Computed values

r²SCAN+D3(BJ) predicts that In$_4$Te$_2$SeS (space group Cm) has an average distance from In to its 4 nearest neighbors of 2.736 Å.
PBEsol predicts that In$_3$GaPAs$_3$ (space group Pm) has an average distance from In to its 4 nearest neighbors of 2.603 Å.
r²SCAN gives In$_2$SbGa$_6$Al$_3$P$_{12}$ (space group C2) an average distance from In to its 4 nearest neighbors of 2.504 Å and an average distance from Sb to its 4 nearest neighbors of 2.635 Å.
PBE predicts that InGa$_3$Al$_4$N$_8$ (space group P1) has an average distance from In to its 4 nearest neighbors of 2.115 Å.
PBE gives In2Ga6P6AsSb (space group Cm) an average distance from In to its 4 nearest neighbors of 2.571 Å and an average distance from Ga to its 4 nearest neighbors of 2.460 Å.
PBEsol gives InAlO$_3$ (space group Cm) an average distance from In to its 4 nearest neighbors of 2.108 Å.
PBE gives In2Al5PAs6 (space group Cm) an average distance from In to its 4 nearest neighbors of 2.640 Å.
PBEsol predicts that Al$_2$InGa$_9$N$_{12}$ (space group Cm) has an average distance from In to its 4 nearest neighbors of 2.124 Å and an average distance from Al to its 4 nearest neighbors of 1.891 Å.
r²SCAN predicts that In$_2$Ga$_2$AlP$_2$As$_3$ (space group Cm) has an average distance from In to its 4 nearest neighbors of 2.589 Å and an average distance from Ga to its 4 nearest neighbors of 2.435 Å.
r²SCAN gives Ag4Al3InTe8 (space group C2) an average distance from In to its 4 nearest neighbors of 2.801 Å and an average distance from Al to its 4 nearest neighbors of 2.640 Å.
PBE gives InGaAl₂As₂Sb₂ (space group Pm) an average distance from In to its 4 nearest neighbors of 2.734 Å and an average distance from Ga to its 4 nearest neighbors of 2.633 Å.
PBEsol gives In3AlO6 (space group Cm) an average distance from In to its 4 nearest neighbors of 2.131 Å.
PBEsol predicts that In$_4$GaP$_2$As$_3$ (space group Imm2) has an average distance from In to its 4 nearest neighbors of 2.596 Å.
PBE gives In$_6$As$_5$P (space group Cm) an average distance from In to its 4 nearest neighbors of 2.663 Å.
PBEsol gives AlIn3AsSb3 (space group Amm2) an average distance from In to its 4 nearest neighbors of 2.768 Å.
r²SCAN gives Al$_7$InGa$_2$As$_4$Sb$_6$ (space group Pm) an average distance from In to its 4 nearest neighbors of 2.657 Å and an average distance from Al to its 4 nearest neighbors of 2.592 Å.